Calculated properties

Li11Mg (space group #187), neutral V_Mg, 48-atom cell
functional: PW91
electronic DOS in a window of about ±0.4 eV centered on the Fermi energy: 0.462 states/eV per atom

Au5Sb (space group #155), Bi_Sb, 1 in 4
functional: GGA-PBEsol
electronic DOS in a window of about ±0.4 eV centered on the Fermi energy: 0.287 states/eV per atom

PtNiSi2 (space group #26), neutral V_Si (next to 4 Ni, 2 Pt and 2 Si), 32-atom cell
functional: r²SCAN
electronic DOS in a window of about ±0.4 eV centered on the Fermi energy: 0.240 states/eV per atom

CoPdNi6Ge4Si4 (space group #8)
functional: DFT-LDA
electronic DOS in a window of about ±0.4 eV centered on the Fermi energy: 0.330 states/eV per atom

cubic ZrN, neutral V_N, 32-atom cell
functional: GGA-PBE
electronic DOS in a window of about ±0.4 eV centered on the Fermi energy: 0.362 states/eV per atom

Pd (space group #225)
functional: PW91+SOC
remark: doubtful
electronic DOS in a window of about ±0.4 eV centered on the Fermi energy: 1.612 states/eV per atom

TaWS4 (space group #187)
functional: r²SCAN
electronic DOS in a window of about ±0.4 eV centered on the Fermi energy: 0.319 states/eV per atom

WMoCSi (space group P3m1), neutral W vacancy, 36-atom cell
functional: revTPSS
electronic DOS in a window of about ±0.4 eV centered on the Fermi energy: 0.551 states/eV per atom

Fe2Co3Ni3 (space group #115), Li_Ni (next to 4 Co, 4 Fe and 4 Ni), 16.7% Li
functional: WC
electronic DOS in a window of about ±0.4 eV centered on the Fermi energy: 0.921 states/eV per atom
spin polarization around the Fermi energy: -36.86 %
total spin magnetic moment of the cell: 22.21 μ_B
maximum atom-resolved spin moment: 2.684 μ_B

SnGe3 (space group #156), P_Sn, 11.1% P
functional: DFT-LDA
electronic DOS in a window of about ±0.4 eV centered on the Fermi energy: 0.156 states/eV per atom

Fe3Co2Ni3 (space group Pm)
functional: GGA-PBEsol
electronic DOS in a window of about ±0.4 eV centered on the Fermi energy: 1.048 states/eV per atom
spin polarization around the Fermi energy: -36.27 %
maximum atom-resolved spin moment: 2.462 μ_B
mixing energy relative to Fe3Co5 and Fe3Ni5 in the Amm2 structure: -18.86 meV per atom

Co2NiCu (space group Pmm2), Pt substituting for Cu, 25% Pt
functional: GGA-PBE
electronic DOS in a window of about ±0.4 eV centered on the Fermi energy: 1.096 states/eV per atom
spin polarization around the Fermi energy: -67.43 %
total spin magnetic moment of the cell: 15.96 μ_B
maximum atom-resolved spin moment: 1.684 μ_B

WSn3S8 (space group #166), neutral V_S (next to 3 Sn), 24-atom cell
functional: PW91
remark: doubtful: the average over energy may be far from the value at the Fermi level itself, and can even change the other way
electronic DOS in a window of about ±0.4 eV centered on the Fermi energy: 0.072 states/eV per atom

MnP-type NiSi (space group Pnma)
functional: GGA-PBEsol
electronic DOS in a window of about ±0.4 eV centered on the Fermi energy: 0.267 states/eV per atom

PtCu (space group P3m1), Co substituting for Cu (site 2 of 3), 16.7% Co
functional: r²SCAN
electronic DOS in a window of about ±0.4 eV centered on the Fermi energy: 0.642 states/eV per atom
spin polarization around the Fermi energy: -19.43 %
total spin magnetic moment of the cell: 2.28 μ_B
maximum atom-resolved spin moment: 2.112 μ_B

Ti2NbAl3 (space group #164), Ge_Al (11-fold site), 1 in 18
functional: GGA-PBEsol
electronic DOS in a window of about ±0.4 eV centered on the Fermi energy: 0.669 states/eV per atom

TaNbCo4 (space group #164)
functional: revPBE
electronic DOS in a window of about ±0.4 eV centered on the Fermi energy: 1.460 states/eV per atom
spin polarization around the Fermi energy: -9.81 %
maximum atom-resolved spin moment: 0.862 μ_B

cubic Laves phase NbCr2, Mo_Cr, 1 in 16
functional: r2SCAN+rVV10
remark: doubtful
electronic DOS in a window of about ±0.4 eV centered on the Fermi energy: 0.927 states/eV per atom

Ti2AlC MAX phase, Ge_Al, 12.5% Ge
functional: GGA-PBEsol
electronic DOS in a window of about ±0.4 eV centered on the Fermi energy: 0.373 states/eV per atom

HfZr2N3 (space group #12), O_N (site 1 of 2), 16.7% O
functional: r2SCAN+D3(BJ)-ATM
electronic DOS in a window of about ±0.4 eV centered on the Fermi energy: 0.325 states/eV per atom

W3AlMo2N6 (space group Cm)
functional: GGA-PBE
electronic DOS in a window of about ±0.4 eV centered on the Fermi energy: 0.327 states/eV per atom

Nb2AsP (space group #44), Ge_As, 20% Ge
functional: RPBE
remark: doubtful
electronic DOS in a window of about ±0.4 eV centered on the Fermi energy: 0.347 states/eV per atom

WMoB4 (space group #160)
functional: PW91
electronic DOS in a window of about ±0.4 eV centered on the Fermi energy: 0.278 states/eV per atom

SnGeSe4 (space group #164)
functional: r2SCAN+D3(BJ)
remark: doubtful
electronic DOS in a window of about ±0.4 eV centered on the Fermi energy: 0.154 states/eV per atom

TaGeSi (space group #8)
functional: r²SCAN
electronic DOS in a window of about ±0.4 eV centered on the Fermi energy: 0.266 states/eV per atom

Sn5Ge11 (space group Pmm2), neutral Ge vacancy (site 4 of 7), 32-atom cell
functional: GGA-PBEsol
electronic DOS in a window of about ±0.4 eV centered on the Fermi energy: 0.216 states/eV per atom

Zr2TaNbN4 (space group #25), Bi_Nb, 1 in 4
functional: DFT-LDA
electronic DOS in a window of about ±0.4 eV centered on the Fermi energy: 0.346 states/eV per atom

SrCaCu10 (space group #191), neutral Ca_Cu (site 1 of 3), 36-atom cell
functional: GGA-PBE
electronic DOS in a window of about ±0.4 eV centered on the Fermi energy: 0.415 states/eV per atom

NaCuAs (space group #194)
functional: GGA-PBE
remark: doubtful
electronic DOS in a window of about ±0.4 eV centered on the Fermi energy: 0.559 states/eV per atom

MoN (space group #194), neutral V_Mo (site 2 of 2), 32-atom cell
functional: GGA-PBE
electronic DOS in a window of about ±0.4 eV centered on the Fermi energy: 0.412 states/eV per atom

Zr2AlN MAX phase, Ge_Al, 25% Ge
functional: GGA-PBE
electronic DOS in a window of about ±0.4 eV centered on the Fermi energy: 0.397 states/eV per atom

fcc Ir, neutral C_i, 27-atom cell
functional: GGA-PBEsol
remark: doubtful: the average over energy may be far from the value at the Fermi level itself, and can even change the other way
electronic DOS in a window of about ±0.4 eV centered on the Fermi energy: 0.902 states/eV per atom